First-principles data

crystal, symmetry, functional, remark, net magnetic moment μ [Bohr magnetons per atom]
Ni3CaSiB, "P6/mmm, no. 191", DFT (r2SCAN), -, 0.00
CuMg, "Pm-3m, no. 221", DFT (r2SCAN), -, 0.00
Co4NaSe4, "Pmm2, no. 25", DFT (r2SCAN), -, 0.00
SrCsTeCl, "P4/nmm, no. 129", r²SCAN+rVV10, -, 0.00
TaMnB3, Cmcm, DFT (r2SCAN), -, 0.00
SrLi2GeS4, "I-42m, no. 121", DFT (r2SCAN), -, 0.00
Fe2VTi3P3, "Amm2, no. 38", DFT (r2SCAN), -, 0.00
Mn3O8H4, "R3m, no. 160", r²SCAN+U, the magnetic order is undecided, 0.60
rhombohedral molybdenum disulfide, -, r²SCAN+rVV10, -, 0.00
CrTlF4, "P4/mbm, no. 127", r²SCAN+U, -, 0.00
CuN2H6Br, "C2/c, no. 15", r²SCAN+rVV10, -, 0.00
CsAgFeF6, C2/c, DFT (r2SCAN), -, 0.00
ThRhGe3, I4mm, DFT (r2SCAN), -, 0.00
MnCs2P2, "Ibam, no. 72", DFT-PBE, -, 0.08
GaCo2Lu2, "Immm, no. 71", DFT (r2SCAN), -, 0.00
InNaTeSe, "P63/mmc, no. 194", DFT (r2SCAN), -, 0.00
UNiSr2O6, "P21/c, no. 14", DFT (r2SCAN), -, 0.00
BiNa6As, "P4/nmm, no. 129", r²SCAN+rVV10, -, 0.00
AgPbF4, I4/mcm, DFT (r2SCAN), -, 0.00
Li3B2, "P-6m2, no. 187", DFT (r2SCAN), -, 0.00
MgMnIr2, Fm-3m, DFT (r2SCAN), -, 0.00
Rh2NaB2, "P6222, no. 180", DFT (r2SCAN), -, 0.00
WICl2, "Fdd2, no. 43", r²SCAN+U, the magnetic order is undecided, 0.00
CrCsBr2Cl, "C2221, no. 20", r²SCAN+rVV10, -, 0.00
Zn2RbSb2, "I4/mmm, no. 139", DFT-PBE, -, 0.00
Al(OH)3, Cm, r²SCAN+rVV10, -, 0.00
alpha-VSr2O4, "I4/mmm, no. 139", r²SCAN+U, -, 0.00
magnesium pyrosulfate (MgS2O7), "C2, no. 5", hybrid DFT (HSE06), -, 0.00
MgCoGe2, Cmcm, DFT (r2SCAN), -, 0.00
CaSiB2O6, "R-3, no. 148", DFT (r2SCAN), -, 0.00
ScRbSiO4, "R-3, no. 148", DFT (r2SCAN), -, 0.00
Sc2LiGeSi, "Cmmm, no. 65", DFT-PBE, -, 0.00